Calculated properties

Formula, System, Theory, Remark, "Infrared intensity (per cell, summed over both in-plane directions) [km/mol]"
"hydroxylated α-cristobalite SiO2(101) (single silanols, 4.9 OH/nm²)", "band of the bend of OH bonded to Hf and Si (mixed with the Si-O stretch of OH bonded to Si; bend of OH bonded to Si; the higher in wavenumber of 2 such; 2 modes per cell) at the reacting site before the step Hf-O-H* + SiCl4 → Hf-O-SiCl3* + HCl (earlier: HfCl4 binds at O-H and loses Cl as HCl, then H2O replaces the grafted group's Cl with OH, releasing HCl (three times)), 1.6 nm² cell", GGA-PBEsol, "not checked against measurements; rough, from few k-points", 430